Relaxed structures from a DFT study of these cases:
- the reaction NiCl2* + TMEDA(g) → NiCl2(TMEDA)* (TMEDA = tetramethylethylenediamine) at a top Ni atom (originally bonded to 5 O) on bare NiO(100)
- the reaction NiCl2(TMEDA)* + 2 H* (on O) → Ni vacancy holding 2 H + NiCl2(TMEDA)(g) (TMEDA = tetramethylethylenediamine) at a top Ni atom (originally bonded to 5 O) on bare NiO(100)
- the reaction Ni* + 2 HCl(g) + TMEDA(g) → Ni vacancy holding 2 H + NiCl2(TMEDA)(g) (TMEDA = tetramethylethylenediamine) at a top Ni atom (originally bonded to 5 O) on bare NiO(100)
- the etch reaction NiO(s) + 2 HCl(g) + TMEDA(g) → NiCl2(TMEDA)(g) + H2O(g) (TMEDA = tetramethylethylenediamine) of bulk NiO (Fm-3m)
- a top Ni atom (originally bonded to 5 O) carrying 2 Cl (the surface has 2 H on its O atoms) on bare NiO(100)
- a top Ni atom (originally bonded to 5 O) carrying 2 Cl and 1 TMEDA (the surface has 2 H on its O atoms; TMEDA = tetramethylethylenediamine) on bare NiO(100)

They can include metastable forms and reference structures, such as a clean host or a free molecule. Learned potentials proposed many of the starting structures, and made any amorphous part.

A slab (C6Cl2H18N2Ni80O80), relaxed in r2SCAN+rVV10 with the first 64 atoms held:
188
Lattice="11.7531 0 0 2.9383 11.7208 0 0 0 27.5" pbc="T T F"
O 0 0.001 6
O 2.938 0.001 6
O 5.876 0.001 6
O 8.815 0.001 6
Ni 1.469 1.471 6.013
Ni 4.407 1.471 6.012
Ni 7.346 1.471 6.012
Ni 10.284 1.471 6.012
O 2.938 2.932 6
O 5.876 2.932 6
O 8.815 2.932 6
O 11.753 2.932 6
Ni 1.469 4.401 6.013
Ni 4.407 4.401 6.013
Ni 7.346 4.401 6.013
Ni 10.284 4.401 6.013
O 2.938 5.862 6
O 5.876 5.862 6
O 8.815 5.862 6
O 11.753 5.862 6
Ni 4.407 7.331 6.013
Ni 7.346 7.331 6.013
Ni 10.284 7.331 6.013
Ni 13.222 7.331 6.013
O 2.938 8.792 6
O 5.877 8.792 6
O 8.815 8.792 6
O 11.753 8.792 6
Ni 4.407 10.261 6.013
Ni 7.346 10.261 6.013
Ni 10.284 10.261 6.013
Ni 13.222 10.261 6.013
Ni 2.938 2.915 8.049
Ni 5.877 2.915 8.049
Ni 8.815 2.915 8.049
Ni 11.753 2.915 8.049
Ni 2.938 5.845 8.049
Ni 5.877 5.845 8.049
Ni 8.815 5.845 8.049
Ni 11.753 5.845 8.049
Ni 2.938 8.775 8.049
Ni 5.877 8.775 8.049
Ni 8.815 8.775 8.049
Ni 11.753 8.775 8.049
Ni 2.938 11.705 8.049
Ni 5.876 11.705 8.049
Ni 8.815 11.705 8.049
Ni 11.753 11.705 8.049
O 1.469 1.448 8.062
O 4.407 1.448 8.061
O 7.346 1.448 8.061
O 10.284 1.448 8.062
O 1.469 4.378 8.062
O 4.407 4.378 8.062
O 7.346 4.378 8.062
O 10.284 4.378 8.062
O 4.407 7.308 8.062
O 7.346 7.308 8.062
O 10.284 7.308 8.062
O 13.222 7.308 8.062
O 4.407 10.238 8.062
O 7.346 10.238 8.062
O 10.284 10.238 8.062
O 13.222 10.238 8.062
Ni 1.469 1.438 10.12
Ni 4.408 1.441 10.126
Ni 7.344 1.445 10.126
Ni 10.281 1.443 10.123
O 2.946 2.912 10.124
O 5.874 2.91 10.135
O 8.815 2.912 10.129
O 11.759 2.907 10.127
Ni 1.47 4.377 10.13
Ni 4.411 4.379 10.147
Ni 7.341 4.376 10.149
Ni 10.288 4.375 10.126
O 2.929 5.825 10.136
O 8.811 5.838 10.128
O 11.755 5.841 10.133
Ni 4.408 7.297 10.13
Ni 7.341 7.294 10.133
Ni 10.287 7.302 10.127
O 2.936 8.769 10.137
O 5.89 8.774 10.124
O 8.813 8.764 10.131
O 11.755 8.766 10.131
Ni 4.4 10.224 10.128
Ni 7.345 10.23 10.129
Ni 10.285 10.229 10.126
Ni 13.225 10.226 10.131
O 2.935 11.697 10.123
O 5.873 11.695 10.128
O 8.811 11.695 10.128
O 11.748 11.699 10.124
O 5.882 5.825 10.154
Ni 13.228 7.307 10.15
O 4.42 7.283 12.133
O 1.459 1.423 12.179
O 4.405 1.422 12.194
O 7.345 1.433 12.191
O 10.284 1.437 12.184
Ni 2.934 2.891 12.176
Ni 5.884 2.907 12.214
Ni 8.812 2.907 12.203
Ni 11.753 2.896 12.195
O 1.484 4.376 12.211
O 10.3 4.364 12.188
Ni 8.821 5.819 12.194
Ni 11.775 5.841 12.22
Ni 2.961 5.863 12.216
O 7.336 7.295 12.214
O 10.287 7.305 12.188
Ni 5.848 8.729 12.182
Ni 8.813 8.759 12.204
Ni 11.764 8.758 12.213
O 4.409 10.225 12.196
O 7.331 10.211 12.215
O 10.274 10.229 12.191
O 13.212 10.238 12.187
Ni 5.872 11.68 12.204
Ni 8.815 11.694 12.197
Ni 11.747 11.694 12.198
Ni 14.681 11.686 12.192
O 4.411 4.374 12.266
O 7.336 4.379 12.251
Ni 5.85 5.843 12.286
O 13.229 7.297 12.254
Ni 2.954 8.727 12.269
Ni 1.455 1.394 14.226
Ni 4.4 1.408 14.245
Ni 7.351 1.429 14.243
Ni 10.273 1.419 14.234
O 2.871 2.834 14.177
O 5.88 2.84 14.232
O 8.847 2.866 14.23
Ni 1.409 4.273 14.237
Ni 10.293 4.343 14.237
O 8.894 5.839 14.208
Ni 7.452 7.241 14.236
Ni 10.314 7.274 14.221
Ni 4.336 10.242 14.226
Ni 10.279 10.224 14.233
Ni 13.187 10.248 14.229
Ni 7.401 10.271 14.244
O 11.741 2.871 14.253
Ni 4.363 4.18 14.326
O 2.954 5.806 14.28
O 11.781 5.787 14.257
O 5.85 8.749 14.256
O 8.795 8.766 14.271
O 11.694 8.768 14.254
O 2.857 8.885 14.28
O 5.883 11.646 14.267
O 8.821 11.685 14.259
O 11.732 11.691 14.258
O 14.681 11.717 14.256
Ni 7.43 4.326 14.381
O 6.005 5.824 14.417
Ni 13.207 7.373 14.441
H 5.245 8.013 14.433
H 3.645 6.45 14.498
H 3.976 8.014 16.077
Ni 5.596 5.385 16.248
H 6.316 8.359 16.469
H 11.11 7.179 16.619
N 13.19 7.496 16.626
H 12.098 9.281 16.637
H 13.856 9.499 16.638
Cl 4.093 3.78 16.785
Cl 7.638 4.648 16.834
H 12.08 5.71 16.791
H 2.731 5.876 16.898
C 13.037 8.901 17.039
C 12.002 6.755 17.085
C 3.896 7.683 17.117
C 2.61 6.884 17.297
N 5.135 6.937 17.486
C 6.265 7.891 17.453
H 7.19 7.351 17.65
H 3.866 8.589 17.738
H 13.024 8.987 18.135
H 11.897 6.829 18.175
H 6.124 8.673 18.209
H 2.381 6.793 18.369
H 4.269 5.623 18.897
C 5.036 6.391 18.857
H 5.992 5.938 19.114
H 4.807 7.195 19.568

A slab (C6Cl2H18N2Ni80O80), relaxed in r2SCAN+rVV10 with the first 64 atoms held:
188
Lattice="11.7531 0 0 2.9383 11.7208 0 0 0 27.5" pbc="T T F"
O 0 0.001 6
O 2.938 0.001 6
O 5.876 0.001 6
O 8.815 0.001 6
Ni 1.469 1.471 6.013
Ni 4.407 1.471 6.012
Ni 7.346 1.471 6.012
Ni 10.284 1.471 6.012
O 2.938 2.932 6
O 5.876 2.932 6
O 8.815 2.932 6
O 11.753 2.932 6
Ni 1.469 4.401 6.013
Ni 4.407 4.401 6.013
Ni 7.346 4.401 6.013
Ni 10.284 4.401 6.013
O 2.938 5.862 6
O 5.876 5.862 6
O 8.815 5.862 6
O 11.753 5.862 6
Ni 4.407 7.331 6.013
Ni 7.346 7.331 6.013
Ni 10.284 7.331 6.013
Ni 13.222 7.331 6.013
O 2.938 8.792 6
O 5.877 8.792 6
O 8.815 8.792 6
O 11.753 8.792 6
Ni 4.407 10.261 6.013
Ni 7.346 10.261 6.013
Ni 10.284 10.261 6.013
Ni 13.222 10.261 6.013
Ni 2.938 2.915 8.049
Ni 5.877 2.915 8.049
Ni 8.815 2.915 8.049
Ni 11.753 2.915 8.049
Ni 2.938 5.845 8.049
Ni 5.877 5.845 8.049
Ni 8.815 5.845 8.049
Ni 11.753 5.845 8.049
Ni 2.938 8.775 8.049
Ni 5.877 8.775 8.049
Ni 8.815 8.775 8.049
Ni 11.753 8.775 8.049
Ni 2.938 11.705 8.049
Ni 5.876 11.705 8.049
Ni 8.815 11.705 8.049
Ni 11.753 11.705 8.049
O 1.469 1.448 8.062
O 4.407 1.448 8.061
O 7.346 1.448 8.061
O 10.284 1.448 8.062
O 1.469 4.378 8.062
O 4.407 4.378 8.062
O 7.346 4.378 8.062
O 10.284 4.378 8.062
O 4.407 7.308 8.062
O 7.346 7.308 8.062
O 10.284 7.308 8.062
O 13.222 7.308 8.062
O 4.407 10.238 8.062
O 7.346 10.238 8.062
O 10.284 10.238 8.062
O 13.222 10.238 8.062
Ni 1.473 1.441 10.128
Ni 4.403 1.443 10.129
Ni 7.344 1.443 10.122
Ni 10.285 1.441 10.123
O 2.942 2.909 10.136
O 5.871 2.907 10.129
O 8.815 2.907 10.124
O 11.761 2.905 10.127
Ni 1.476 4.375 10.134
Ni 7.339 4.374 10.134
Ni 10.288 4.371 10.119
O 2.932 5.83 10.142
O 5.883 5.831 10.149
O 8.811 5.839 10.118
O 11.758 5.838 10.126
Ni 4.407 7.3 10.136
Ni 7.34 7.296 10.141
Ni 10.286 7.302 10.12
Ni 13.23 7.306 10.149
O 2.935 8.771 10.14
O 5.888 8.775 10.129
O 8.809 8.765 10.128
O 11.754 8.765 10.127
Ni 4.401 10.223 10.134
Ni 7.343 10.232 10.127
Ni 10.283 10.23 10.123
Ni 13.226 10.227 10.13
O 2.941 11.699 10.129
O 5.873 11.693 10.132
O 8.809 11.697 10.126
O 11.752 11.697 10.122
Ni 4.41 4.38 10.152
O 4.42 7.296 12.149
O 1.471 1.429 12.198
O 4.398 1.424 12.2
O 7.348 1.43 12.184
O 10.287 1.437 12.189
Ni 2.946 2.906 12.217
Ni 5.875 2.901 12.205
Ni 8.815 2.897 12.195
Ni 11.761 2.894 12.197
O 10.298 4.348 12.169
O 1.49 4.373 12.216
O 7.337 4.366 12.205
Ni 8.816 5.817 12.174
Ni 11.77 5.834 12.199
Ni 2.968 5.863 12.229
O 10.281 7.301 12.173
Ni 5.864 8.731 12.19
Ni 8.805 8.754 12.201
Ni 11.754 8.757 12.199
O 4.408 10.216 12.214
O 7.326 10.215 12.209
O 10.271 10.234 12.182
O 13.213 10.238 12.187
Ni 2.933 11.685 12.2
Ni 5.868 11.681 12.212
Ni 8.811 11.695 12.193
Ni 11.748 11.691 12.194
O 4.413 4.372 12.259
Ni 5.853 5.851 12.278
O 7.334 7.293 12.251
O 13.223 7.294 12.254
Ni 2.943 8.724 12.273
Ni 1.472 1.407 14.243
Ni 4.404 1.419 14.247
Ni 7.349 1.41 14.233
Ni 10.279 1.415 14.236
O 5.904 2.825 14.225
O 8.836 2.867 14.248
Ni 1.416 4.289 14.244
Ni 10.293 4.33 14.212
O 8.887 5.78 14.168
O 11.748 5.784 14.213
Ni 10.273 7.267 14.2
H 5.099 8.016 14.204
O 8.794 8.781 14.241
O 11.663 8.77 14.225
Ni 4.326 10.234 14.246
Ni 10.265 10.224 14.223
Ni 13.174 10.24 14.228
Ni 7.391 10.263 14.23
O 2.91 2.867 14.258
O 11.751 2.871 14.259
Ni 7.401 4.294 14.258
O 2.945 5.779 14.289
O 5.799 8.684 14.316
O 2.823 8.856 14.293
O 5.879 11.634 14.28
O 8.81 11.681 14.254
O 11.738 11.688 14.257
O 14.685 11.712 14.26
Ni 4.456 4.27 14.377
O 5.993 5.727 14.365
Ni 7.467 7.227 14.353
Ni 13.103 7.353 14.44
H 3.434 6.565 14.577
Ni 5.596 6.393 16.141
H 3.369 8.535 16.239
H 10.931 6.47 16.55
N 12.87 7.318 16.641
H 5.521 9.457 16.603
H 12.248 5.304 16.729
H 11.356 8.767 16.7
Cl 4.702 4.396 16.782
Cl 7.74 6.761 16.764
H 12.99 9.429 16.755
H 2.778 6.072 16.886
C 11.892 6.288 17.033
C 12.354 8.616 17.108
C 2.383 6.984 17.336
C 3.389 8.114 17.251
N 4.788 7.719 17.549
C 5.565 8.98 17.583
H 6.601 8.763 17.821
H 3.114 8.909 17.958
H 11.746 6.3 18.121
H 12.309 8.643 18.206
H 5.139 9.654 18.335
H 2.153 6.757 18.388
H 4.352 6.141 18.884
C 4.883 7.089 18.882
H 5.933 6.899 19.099
H 4.465 7.757 19.645

A slab (C6Cl2H18N2Ni80O80), relaxed in r2SCAN+rVV10 with the first 64 atoms held:
188
Lattice="11.7531 0 0 2.9383 11.7208 0 0 0 27.5" pbc="T T F"
O 0 0.001 6
O 2.938 0.001 6
O 5.876 0.001 6
O 8.815 0.001 6
Ni 1.469 1.471 6.013
Ni 4.407 1.471 6.012
Ni 7.346 1.471 6.012
Ni 10.284 1.471 6.012
O 2.938 2.932 6
O 5.876 2.932 6
O 8.815 2.932 6
O 11.753 2.932 6
Ni 1.469 4.401 6.013
Ni 4.407 4.401 6.013
Ni 7.346 4.401 6.013
Ni 10.284 4.401 6.013
O 2.938 5.862 6
O 5.876 5.862 6
O 8.815 5.862 6
O 11.753 5.862 6
Ni 4.407 7.331 6.013
Ni 7.346 7.331 6.013
Ni 10.284 7.331 6.013
Ni 13.222 7.331 6.013
O 2.938 8.792 6
O 5.877 8.792 6
O 8.815 8.792 6
O 11.753 8.792 6
Ni 4.407 10.261 6.013
Ni 7.346 10.261 6.013
Ni 10.284 10.261 6.013
Ni 13.222 10.261 6.013
Ni 2.938 2.915 8.049
Ni 5.877 2.915 8.049
Ni 8.815 2.915 8.049
Ni 11.753 2.915 8.049
Ni 2.938 5.845 8.049
Ni 5.877 5.845 8.049
Ni 8.815 5.845 8.049
Ni 11.753 5.845 8.049
Ni 2.938 8.775 8.049
Ni 5.877 8.775 8.049
Ni 8.815 8.775 8.049
Ni 11.753 8.775 8.049
Ni 2.938 11.705 8.049
Ni 5.876 11.705 8.049
Ni 8.815 11.705 8.049
Ni 11.753 11.705 8.049
O 1.469 1.448 8.062
O 4.407 1.448 8.061
O 7.346 1.448 8.061
O 10.284 1.448 8.062
O 1.469 4.378 8.062
O 4.407 4.378 8.062
O 7.346 4.378 8.062
O 10.284 4.378 8.062
O 4.407 7.308 8.062
O 7.346 7.308 8.062
O 10.284 7.308 8.062
O 13.222 7.308 8.062
O 4.407 10.238 8.062
O 7.346 10.238 8.062
O 10.284 10.238 8.062
O 13.222 10.238 8.062
Ni 1.472 1.44 10.124
Ni 4.405 1.44 10.127
Ni 7.344 1.443 10.124
Ni 10.283 1.444 10.124
O 2.945 2.912 10.129
O 5.873 2.91 10.133
O 8.811 2.913 10.132
O 11.758 2.909 10.128
Ni 1.473 4.376 10.135
Ni 4.413 4.379 10.148
Ni 7.34 4.376 10.143
Ni 10.287 4.373 10.125
O 2.934 5.825 10.135
O 8.811 5.837 10.13
O 11.757 5.838 10.129
Ni 4.41 7.299 10.128
Ni 7.338 7.295 10.146
Ni 10.285 7.3 10.126
Ni 13.229 7.306 10.132
O 2.934 8.771 10.135
O 5.888 8.773 10.133
O 8.807 8.761 10.128
O 11.751 8.766 10.123
Ni 4.403 10.225 10.132
Ni 7.34 10.228 10.133
Ni 10.282 10.231 10.121
Ni 13.226 10.228 10.13
O 2.938 11.7 10.125
O 5.874 11.694 10.13
O 8.811 11.695 10.127
O 11.752 11.701 10.122
O 5.887 5.825 10.157
O 4.415 7.285 12.124
O 1.465 1.429 12.184
O 4.406 1.423 12.192
O 7.349 1.433 12.185
O 10.282 1.446 12.189
Ni 2.941 2.899 12.195
Ni 5.88 2.894 12.206
Ni 8.814 2.904 12.206
Ni 11.762 2.899 12.201
O 1.49 4.384 12.22
O 7.326 4.381 12.238
O 10.298 4.357 12.185
Ni 8.818 5.821 12.199
Ni 11.766 5.831 12.212
Ni 2.978 5.867 12.214
O 10.29 7.295 12.186
O 13.223 7.303 12.198
Ni 5.842 8.72 12.208
Ni 8.807 8.754 12.194
Ni 11.748 8.768 12.194
O 4.401 10.226 12.201
O 7.322 10.208 12.219
O 10.281 10.236 12.178
O 13.212 10.237 12.186
Ni 5.871 11.677 12.213
Ni 8.809 11.685 12.197
Ni 11.751 11.695 12.195
Ni 14.682 11.69 12.196
O 4.427 4.381 12.267
Ni 5.85 5.856 12.291
O 7.323 7.274 12.26
Ni 2.958 8.737 12.264
Ni 1.47 1.4 14.23
Ni 4.402 1.399 14.238
Ni 7.352 1.402 14.233
Ni 10.281 1.421 14.236
O 2.908 2.838 14.203
O 5.913 2.817 14.233
Ni 10.306 4.342 14.231
O 8.886 5.774 14.212
Ni 10.292 7.273 14.235
Ni 13.172 7.365 14.231
O 8.838 8.784 14.197
Ni 4.313 10.233 14.236
Ni 10.283 10.215 14.224
Ni 13.177 10.249 14.242
O 11.743 0.002 14.255
O 8.831 2.877 14.259
O 11.751 2.879 14.26
Ni 4.443 4.218 14.33
Ni 1.434 4.285 14.265
Ni 7.395 4.304 14.284
O 2.807 5.838 14.264
O 11.77 5.816 14.266
Ni 7.476 7.243 14.336
O 5.82 8.812 14.269
O 11.704 8.754 14.251
O 2.808 8.872 14.299
Ni 7.395 10.241 14.261
O 5.879 11.648 14.272
O 8.815 11.673 14.255
O 11.739 11.694 14.258
O 5.993 5.718 14.614
H 5.328 8.052 14.614
H 3.501 6.238 14.806
H 3.2 7.815 16.337
Cl 4.234 4.195 16.632
Ni 5.886 5.853 16.617
Cl 7.686 7.349 16.638
H 5.191 9.028 16.784
H 2.861 6.271 17.178
C 3.248 7.28 17.292
N 4.654 7.233 17.749
C 5.122 8.635 17.797
H 8.351 4.163 18.014
H 2.637 7.832 18.018
H 6.108 8.701 18.243
H 6.251 3.045 18.383
H 8.532 5.877 18.404
H 4.408 9.236 18.374
N 6.575 5.11 18.607
C 8.039 4.956 18.695
C 5.993 3.841 19.078
H 4.91 3.898 19.124
H 4.041 5.783 19.114
C 4.711 6.644 19.106
H 6.814 7.049 19.331
C 6.121 6.219 19.47
H 8.331 4.679 19.717
H 4.332 7.367 19.842
H 6.391 3.603 20.073
H 6.16 5.921 20.528

A slab (C6Cl2H18N2Ni80O80), relaxed in r2SCAN+rVV10 with the first 64 atoms held:
188
Lattice="11.7531 0 0 2.9383 11.7208 0 0 0 27.5" pbc="T T F"
O 0 0.001 6
O 2.938 0.001 6
O 5.876 0.001 6
O 8.815 0.001 6
Ni 1.469 1.471 6.013
Ni 4.407 1.471 6.012
Ni 7.346 1.471 6.012
Ni 10.284 1.471 6.012
O 2.938 2.932 6
O 5.876 2.932 6
O 8.815 2.932 6
O 11.753 2.932 6
Ni 1.469 4.401 6.013
Ni 4.407 4.401 6.013
Ni 7.346 4.401 6.013
Ni 10.284 4.401 6.013
O 2.938 5.862 6
O 5.876 5.862 6
O 8.815 5.862 6
O 11.753 5.862 6
Ni 4.407 7.331 6.013
Ni 7.346 7.331 6.013
Ni 10.284 7.331 6.013
Ni 13.222 7.331 6.013
O 2.938 8.792 6
O 5.877 8.792 6
O 8.815 8.792 6
O 11.753 8.792 6
Ni 4.407 10.261 6.013
Ni 7.346 10.261 6.013
Ni 10.284 10.261 6.013
Ni 13.222 10.261 6.013
Ni 2.938 2.915 8.049
Ni 5.877 2.915 8.049
Ni 8.815 2.915 8.049
Ni 11.753 2.915 8.049
Ni 2.938 5.845 8.049
Ni 5.877 5.845 8.049
Ni 8.815 5.845 8.049
Ni 11.753 5.845 8.049
Ni 2.938 8.775 8.049
Ni 5.877 8.775 8.049
Ni 8.815 8.775 8.049
Ni 11.753 8.775 8.049
Ni 2.938 11.705 8.049
Ni 5.876 11.705 8.049
Ni 8.815 11.705 8.049
Ni 11.753 11.705 8.049
O 1.469 1.448 8.062
O 4.407 1.448 8.061
O 7.346 1.448 8.061
O 10.284 1.448 8.062
O 1.469 4.378 8.062
O 4.407 4.378 8.062
O 7.346 4.378 8.062
O 10.284 4.378 8.062
O 4.407 7.308 8.062
O 7.346 7.308 8.062
O 10.284 7.308 8.062
O 13.222 7.308 8.062
O 4.407 10.238 8.062
O 7.346 10.238 8.062
O 10.284 10.238 8.062
O 13.222 10.238 8.062
Ni 1.472 1.442 10.127
Ni 4.402 1.442 10.127
Ni 7.343 1.443 10.121
Ni 10.285 1.442 10.123
O 2.943 2.911 10.136
O 5.867 2.909 10.13
O 8.814 2.907 10.123
O 11.762 2.907 10.128
Ni 1.477 4.378 10.141
Ni 7.338 4.373 10.133
Ni 10.29 4.372 10.12
O 5.882 5.829 10.15
O 8.811 5.837 10.118
O 11.76 5.838 10.128
Ni 4.406 7.301 10.136
Ni 7.339 7.295 10.139
Ni 10.287 7.301 10.12
O 2.934 8.77 10.136
O 5.887 8.775 10.128
O 8.808 8.764 10.126
O 11.754 8.766 10.126
Ni 4.4 10.223 10.133
Ni 7.342 10.231 10.125
Ni 10.283 10.229 10.121
Ni 13.226 10.227 10.128
O 2.941 11.699 10.127
O 5.873 11.693 10.13
O 8.81 11.696 10.124
O 11.751 11.699 10.12
Ni 4.407 4.381 10.153
O 2.936 5.828 10.155
Ni 13.231 7.304 10.152
O 4.416 7.296 12.147
O 1.471 1.429 12.195
O 4.4 1.421 12.197
O 7.345 1.429 12.181
O 10.285 1.437 12.186
Ni 2.942 2.901 12.216
Ni 5.876 2.895 12.202
Ni 8.815 2.897 12.194
Ni 11.762 2.896 12.198
O 10.298 4.348 12.17
O 1.499 4.381 12.226
O 7.333 4.363 12.203
Ni 8.815 5.816 12.171
Ni 11.771 5.836 12.21
O 7.33 7.292 12.246
O 10.279 7.301 12.171
Ni 5.862 8.729 12.189
Ni 8.805 8.751 12.2
Ni 11.755 8.755 12.198
O 4.409 10.217 12.211
O 7.324 10.21 12.206
O 10.269 10.233 12.178
O 13.209 10.242 12.18
Ni 2.932 11.686 12.198
Ni 5.867 11.678 12.21
Ni 8.81 11.69 12.19
Ni 11.746 11.692 12.191
O 4.405 4.375 12.271
Ni 2.975 5.877 12.257
Ni 5.852 5.852 12.275
O 13.229 7.29 12.253
Ni 2.94 8.73 12.273
H 5.046 7.994 14.147
Ni 1.472 1.399 14.241
Ni 4.405 1.398 14.244
Ni 7.352 1.404 14.231
Ni 10.277 1.416 14.234
O 5.912 2.814 14.228
O 8.833 2.868 14.247
Ni 10.288 4.334 14.214
O 8.875 5.78 14.163
O 11.719 5.794 14.226
Ni 10.274 7.264 14.201
O 8.783 8.776 14.24
O 11.661 8.771 14.217
Ni 4.318 10.228 14.244
Ni 10.262 10.218 14.22
Ni 7.386 10.252 14.225
Ni 13.164 10.254 14.222
O 11.75 0.001 14.257
O 2.928 2.837 14.255
O 11.748 2.864 14.258
Ni 4.467 4.224 14.34
Ni 1.404 4.274 14.263
Ni 7.402 4.294 14.257
Ni 7.457 7.221 14.342
O 5.762 8.636 14.326
O 2.806 8.896 14.282
O 5.88 11.617 14.278
O 8.811 11.672 14.252
O 11.731 11.692 14.255
O 5.975 5.713 14.354
O 2.745 5.777 14.369
Ni 13.131 7.374 14.443
H 3.267 5.971 15.158
Ni 5.58 6.481 16.09
H 3.349 8.583 16.195
H 5.507 9.552 16.548
H 10.93 6.577 16.567
H 11.352 8.873 16.646
Cl 4.592 4.505 16.732
N 12.866 7.422 16.672
H 12.986 9.535 16.72
H 12.241 5.412 16.785
Cl 7.721 6.748 16.765
H 2.736 6.165 17.083
C 11.882 6.401 17.07
C 12.339 8.734 17.082
C 3.393 8.226 17.231
C 2.357 7.132 17.418
N 4.793 7.814 17.509
C 5.587 9.065 17.52
H 6.63 8.832 17.712
H 3.158 9.069 17.896
H 11.717 6.431 18.155
H 12.269 8.797 18.178
H 5.203 9.738 18.296
H 2.108 7.018 18.484
C 4.904 7.195 18.845
H 4.359 6.255 18.868
H 5.955 6.994 19.047
H 4.507 7.875 19.61

A slab (C6Cl2H18N2Ni80O80), relaxed in r2SCAN+rVV10 with the first 64 atoms held:
188
Lattice="11.7531 0 0 2.9383 11.7208 0 0 0 27.5" pbc="T T F"
O 0 0.001 6
O 2.938 0.001 6
O 5.876 0.001 6
O 8.815 0.001 6
Ni 1.469 1.471 6.013
Ni 4.407 1.471 6.012
Ni 7.346 1.471 6.012
Ni 10.284 1.471 6.012
O 2.938 2.932 6
O 5.876 2.932 6
O 8.815 2.932 6
O 11.753 2.932 6
Ni 1.469 4.401 6.013
Ni 4.407 4.401 6.013
Ni 7.346 4.401 6.013
Ni 10.284 4.401 6.013
O 2.938 5.862 6
O 5.876 5.862 6
O 8.815 5.862 6
O 11.753 5.862 6
Ni 4.407 7.331 6.013
Ni 7.346 7.331 6.013
Ni 10.284 7.331 6.013
Ni 13.222 7.331 6.013
O 2.938 8.792 6
O 5.877 8.792 6
O 8.815 8.792 6
O 11.753 8.792 6
Ni 4.407 10.261 6.013
Ni 7.346 10.261 6.013
Ni 10.284 10.261 6.013
Ni 13.222 10.261 6.013
Ni 2.938 2.915 8.049
Ni 5.877 2.915 8.049
Ni 8.815 2.915 8.049
Ni 11.753 2.915 8.049
Ni 2.938 5.845 8.049
Ni 5.877 5.845 8.049
Ni 8.815 5.845 8.049
Ni 11.753 5.845 8.049
Ni 2.938 8.775 8.049
Ni 5.877 8.775 8.049
Ni 8.815 8.775 8.049
Ni 11.753 8.775 8.049
Ni 2.938 11.705 8.049
Ni 5.876 11.705 8.049
Ni 8.815 11.705 8.049
Ni 11.753 11.705 8.049
O 1.469 1.448 8.062
O 4.407 1.448 8.061
O 7.346 1.448 8.061
O 10.284 1.448 8.062
O 1.469 4.378 8.062
O 4.407 4.378 8.062
O 7.346 4.378 8.062
O 10.284 4.378 8.062
O 4.407 7.308 8.062
O 7.346 7.308 8.062
O 10.284 7.308 8.062
O 13.222 7.308 8.062
O 4.407 10.238 8.062
O 7.346 10.238 8.062
O 10.284 10.238 8.062
O 13.222 10.238 8.062
Ni 1.471 1.442 10.131
Ni 4.404 1.444 10.128
Ni 7.346 1.44 10.125
Ni 10.287 1.439 10.127
O 2.942 2.91 10.136
O 5.878 2.904 10.127
O 8.82 2.904 10.124
O 11.759 2.909 10.132
Ni 1.472 4.371 10.146
Ni 4.412 4.375 10.131
Ni 7.343 4.373 10.13
Ni 10.286 4.372 10.124
O 2.924 5.825 10.124
O 5.881 5.827 10.132
O 8.813 5.836 10.125
O 11.757 5.838 10.133
Ni 4.408 7.299 10.122
Ni 7.339 7.298 10.132
Ni 10.284 7.3 10.124
Ni 13.228 7.306 10.127
O 2.934 8.778 10.141
O 5.884 8.779 10.141
O 8.812 8.765 10.13
O 11.758 8.768 10.121
Ni 4.406 10.23 10.143
Ni 7.341 10.228 10.138
Ni 10.281 10.232 10.124
Ni 13.226 10.234 10.143
O 2.941 11.696 10.136
O 5.871 11.694 10.131
O 8.807 11.696 10.129
O 11.75 11.696 10.129
O 4.401 7.294 12.113
O 1.475 1.442 12.197
O 4.41 1.442 12.192
O 7.344 1.432 12.19
O 10.281 1.438 12.187
Ni 2.935 2.915 12.227
Ni 5.884 2.897 12.2
Ni 8.818 2.892 12.198
Ni 11.765 2.903 12.204
O 4.41 4.369 12.206
O 7.355 4.356 12.188
O 10.291 4.366 12.188
Ni 2.961 5.849 12.191
Ni 8.816 5.819 12.195
Ni 11.77 5.824 12.209
O 7.337 7.297 12.205
O 10.28 7.284 12.177
O 13.242 7.306 12.201
Ni 2.963 8.749 12.24
Ni 5.832 8.717 12.22
Ni 8.806 8.755 12.21
Ni 11.752 8.768 12.18
O 7.324 10.204 12.224
O 10.27 10.229 12.188
O 13.226 10.226 12.232
Ni 5.88 11.688 12.206
Ni 8.81 11.688 12.199
Ni 11.754 11.681 12.209
Ni 14.681 11.686 12.22
O 1.487 4.379 12.268
Ni 5.855 5.852 12.258
O 4.411 10.218 12.258
O 2.961 0.001 14.233
O 11.735 0.011 14.25
Ni 1.475 1.431 14.233
Ni 4.413 1.425 14.237
Ni 7.352 1.408 14.24
Ni 10.271 1.405 14.232
O 11.731 2.862 14.237
Ni 4.489 4.309 14.228
Ni 7.381 4.3 14.243
Ni 10.285 4.333 14.217
O 11.763 5.841 14.249
Ni 7.393 7.178 14.231
Ni 10.272 7.283 14.222
Ni 13.134 7.314 14.22
O 11.702 8.725 14.183
Ni 10.283 10.2 14.237
O 5.884 2.839 14.261
O 2.957 2.915 14.285
O 8.833 2.868 14.259
O 5.984 5.684 14.299
O 8.861 5.796 14.257
O 2.985 5.901 14.253
O 8.828 8.738 14.26
O 2.845 8.829 14.316
O 6.08 8.76 14.326
Ni 4.384 10.342 14.32
Ni 7.415 10.268 14.272
O 8.827 11.682 14.256
O 11.719 11.687 14.251
Ni 1.403 4.303 14.438
H 3.717 6.536 14.355
Ni 13.146 10.238 14.383
H 5.589 8.573 15.138
Ni 3.089 8.461 16.15
H 11.033 3.389 16.427
H 3.56 5.332 16.374
H 10.959 5.177 16.502
H 5.453 6.565 16.536
N 1.139 4.353 16.615
H 12.976 6.441 16.682
Cl 4.609 10.102 16.695
H 1.271 2.272 16.802
H 2.822 3.104 16.907
C 11.446 4.282 16.897
Cl 12.987 9.542 16.872
C 1.774 3.157 17.197
C 1.629 5.596 17.254
C 3.14 5.677 17.32
C 5.142 6.927 17.522
N 3.664 7.046 17.557
H 5.587 7.899 17.723
H 11.266 4.231 17.979
H 3.524 5.029 18.12
H 1.679 3.15 18.291
H 12.956 5.664 18.266
H 5.474 6.208 18.281
C 3.251 7.537 18.887
H 2.172 7.671 18.914
H 3.717 8.506 19.058
H 3.565 6.831 19.666
